compound, functional, remark, site-to-site jump frequency per path along the easiest direction at 25 °C [s⁻¹], site-to-site jump frequency per path along the easiest direction at 100 °C [s⁻¹], site-to-site jump frequency per path along the easiest direction at 250 °C [s⁻¹], site-to-site jump frequency per path along the easiest direction at 400 °C [s⁻¹]
single Cr adatom on Si(100)-(2×1):H (1 H per Si dimer atom), transition-state theory on r²SCAN+rVV10, "this method missed its lab check on barriers; the adatom is metastable, as it's lower once it enters or rearranges the surface; it lies within the top layers, so is no ordinary adatom; may depend on the cell and k-mesh", 1.2e+07, 1.6e+08, 3e+09, 1.5e+10